1. trigonal Hf2CN4(01-11) surface in P-3m1, trigonal: r2SCAN surface energy per unit area 1.04 J/m^2
2. rhombohedral AlInO2 in R-3m, rhombohedral, Ni_i center: r2SCAN (remark: may include the filling of a band) single-atom nickel binding energy in the host -2.35 eV
3. Cu3O2(BO3) in P21/c, (110) surface: r2SCAN surface energy per unit area 0.69 J/m^2
4. triclinic Ag16Cu8RhO32P7(100) surface in P1, triclinic: r2SCAN (remark: may be polar) surface energy per unit area 0.54 J/m^2
5. MgV3O6 in P1: r²SCAN+U rigidity modulus 63 GPa, Young's modulus 158 GPa
6. tetragonal NiSi3P4 in I-42m, tetragonal: r2SCAN calculated band gap Eg 0.45 eV
7. monoclinic Ta2Nd5O12(10-1) surface in C2/m, monoclinic: r2SCAN workfunction 2.48 eV
8. Heusler InPt2Sc(211) surface: r2SCAN (remark: perhaps lowered by a distortion) surface energy per unit area 1.27 J/m^2
9. SmCu4P2 in P42/mnm: r2SCAN (remark: 4f levels left out) calculated band gap Eg 0.00 eV
10. orthorhombic Ga3RhLa in Cmcm, orthorhombic: r2SCAN crystallographic density Dx 7.70 g/cc, E_compound − E_competing phases -19 meV per atom, cohesive energy of the solid 4.40 eV per atom, density of states at the Fermi energy 0.32 per eV per atom
11. hexagonal Hf5BSb3(11-20) surface in P63/mcm, hexagonal: r2SCAN workfunction 4.24 eV
12. Rb2CdSiSe4 in I-42m: evGW0 from r²SCAN minimum vertical QP gap in eigenvalue-only self-consistent GW with fixed W (evGW0) 4.24 eV